Computed values

tetragonal La3InN (P4/mmm), Bi dopant on an In site, 25% Bi doping, -1.2% biaxial strain in the (001) plane | PBE+D3 | mean density of states in a window of roughly ±0.4 eV centred on EF: 0.561 states/eV per atom
monoclinic Ba2Ti6O13 (C2/m), Cl dopant on an O site (site 1 of 7), Cl doping level: 3.85% | DFT-PBE | mean density of states in a window of roughly ±0.4 eV centred on EF: 0.237 states/eV per atom
Fe6Co2PtNi3 (Amm2), Ru substituting for Fe (site 2 of 3), 8.33% Ru | DFT (LDA) | mean density of states in a window of roughly ±0.4 eV centred on EF: 1.210 states/eV per atom | spin polarization around the Fermi energy: -4.39 % | total spin moment ms of the cell: 35.76 μ_B | largest atomic spin magnetic moment: 2.539 μ_B
cubic RuO2 (Pa-3), neutral vacant Ru site, 24-atom supercell | DFT (r2SCAN) | mean density of states in a window of roughly ±0.4 eV centred on EF: 0.594 states/eV per atom
t-PtBi2 | DFT (r2SCAN) | mean density of states in a window of roughly ±0.4 eV centred on EF: 0.383 states/eV per atom
tetragonal Si5C (I-4m2), neutral vacant C site, 30-atom supercell | DFT (LDA) | mean density of states in a window of roughly ±0.4 eV centred on EF: 0.139 states/eV per atom
corundum-type Ti2O3, neutral vacant O site, 40-atom supercell | DFT (r2SCAN) | mean density of states in a window of roughly ±0.4 eV centred on EF: 0.419 states/eV per atom
cubic W3GaN (Pm-3m), S dopant on a N site, S doping level: 25% | PW91 | mean density of states in a window of roughly ±0.4 eV centred on EF: 0.428 states/eV per atom
cubic perovskite BaNbO3 (Pm-3m), neutral Ba vacancy, 40-atom cell | DFT-PBEsol (remark: doubtful) | mean density of states in a window of roughly ±0.4 eV centred on EF: 0.224 states/eV per atom
V2AlC MAX phase | DFT (LDA) | mean density of states in a window of roughly ±0.4 eV centred on EF: 0.550 states/eV per atom
Si7C (Cm) | DFT-PBE | mean density of states in a window of roughly ±0.4 eV centred on EF: 0.106 states/eV per atom
rhombohedral SnSiGe2 (R3m) | DFT (LDA) | mean density of states in a window of roughly ±0.4 eV centred on EF: 0.089 states/eV per atom
trigonal NbWSe3Te (P3m1), neutral vacant Te site, 24-atom supercell | rev-vdW-DF2 (remark: doubtful) | mean density of states in a window of roughly ±0.4 eV centred on EF: 0.493 states/eV per atom
Y2Pd2Pb (P4/mbm) | DFT (r2SCAN) | mean density of states in a window of roughly ±0.4 eV centred on EF: 0.496 states/eV per atom
trigonal TiWCu (P3m1), neutral antisite Ti on the W sublattice, 27-atom supercell | DFT-PBE | mean density of states in a window of roughly ±0.4 eV centred on EF: 1.149 states/eV per atom
Au (Im-3m) | MS2 | mean density of states in a window of roughly ±0.4 eV centred on EF: 0.283 states/eV per atom
trigonal MoSi2C3 (P3m1) | DFT-PBE | mean density of states in a window of roughly ±0.4 eV centred on EF: 0.277 states/eV per atom
hexagonal Hf2Zr3Pb (P-6m2), Ti dopant on a Zr site (next to 6 Hf and 6 Zr), Ti doping level: 16.7% | SCAN | mean density of states in a window of roughly ±0.4 eV centred on EF: 0.845 states/eV per atom
cubic Se (Pm-3m), S on a lattice site, 1 out of 64 | DFT (r2SCAN) | mean density of states in a window of roughly ±0.4 eV centred on EF: 0.491 states/eV per atom
cubic LiIn (Pm-3m), neutral antisite Li on the In sublattice, 32-atom supercell | DFT (LDA) | mean density of states in a window of roughly ±0.4 eV centred on EF: 0.312 states/eV per atom
monoclinic Ti3WSi8 (C2) | r2SCAN+D3(BJ) | mean density of states in a window of roughly ±0.4 eV centred on EF: 0.376 states/eV per atom
NbTaS2Se2 (P3m1) | PBE+D3(BJ) (remark: doubtful) | mean density of states in a window of roughly ±0.4 eV centred on EF: 0.648 states/eV per atom
NbMoAl6 (P4/mmm) | DFT (r2SCAN) (remark: doubtful) | mean density of states in a window of roughly ±0.4 eV centred on EF: 0.360 states/eV per atom
CsCu4As3 (P4/mmm), Si substituting for As (8-fold site), 1 in 12 | DFT-PBE | mean density of states in a window of roughly ±0.4 eV centred on EF: 0.481 states/eV per atom
C15 Au2Bi, Cd dopant on an Au site, Cd doping level: 25% | DFT (r2SCAN) | mean density of states in a window of roughly ±0.4 eV centred on EF: 0.321 states/eV per atom
Cr3Si (Fm-3m), Ni substituting for Cr (next to 4 Cr and 4 Si), 1 in 24 | DFT-PBEsol (remark: doubtful) | mean density of states in a window of roughly ±0.4 eV centred on EF: 0.889 states/eV per atom | spin polarization around the Fermi energy: -10.78 % | total spin moment ms of the cell: 7.632 μ_B | largest atomic spin magnetic moment: 0.931 μ_B
orthorhombic CaMgTi4O8 (Amm2) | DFT-PBEsol | mean density of states in a window of roughly ±0.4 eV centred on EF: 0.427 states/eV per atom | largest atomic spin magnetic moment: 0.000 μ_B
SnSiGeC (Imm2) | DFT (r2SCAN) | mean density of states in a window of roughly ±0.4 eV centred on EF: 0.295 states/eV per atom
tetragonal CSi3 (P-4m2), neutral antisite Si on the C sublattice, 32-atom supercell | DFT (LDA) | mean density of states in a window of roughly ±0.4 eV centred on EF: 0.133 states/eV per atom
Hf3Ge2 (P4/mbm), V substituting for Hf (6-fold site), 1 in 18 | DFT (r2SCAN) | mean density of states in a window of roughly ±0.4 eV centred on EF: 0.570 states/eV per atom
cubic LaB6 (Pm-3m), Nd dopant on a La site, 1 out of 4 | LAK | mean density of states in a window of roughly ±0.4 eV centred on EF: 0.124 states/eV per atom
trigonal Zr2WMoS8 (P3m1), neutral vacant S site (site 4 of 8), 36-atom supercell | PBE+D3(BJ) (remark: doubtful: the average over energy may be far from the value at the Fermi level itself, and can even change the other way) | mean density of states in a window of roughly ±0.4 eV centred on EF: 0.203 states/eV per atom